First-principles data

V2N [P-31m, #162], C_i, lowest-energy site, diamond reference for C | RPBE on rescaled r2SCAN geometries (remark: not checked against measurements; the lowest interstitial has a host atom off its site, which may take a high barrier to reach; in the undisturbed crystal it would dissolve less, bind to vacancies more strongly and perhaps move faster) | solution energy E_sol excluding zero-point energy -0.04 eV
additional rhodium atom in the amorphous Zr2Al2O7 matrix, net charge 0, mean of per-cell minimum-energy sites | DD-PBE0 on r2SCAN geometries (remark: not checked against measurements; a learned potential made the glass) | solution energy (atomic Rh reference) -1.65 eV
VN [P-6m2], Zn on N's site | r2SCAN meta-GGA (remark: not checked against measurements; a structure wasn't relaxed in its final electronic state) | defect formation energy of dissolved Zn, chemical potentials set by bulk Zn and N2 9.38 eV
additional palladium atom in the amorphous Ni55W45 matrix, seeded in the largest open-volume sites and relaxed, site-averaged | r2SCAN meta-GGA (remark: not checked against measurements; a learned potential made the glass) | dissolution energy relative to bulk Pd 0.08 eV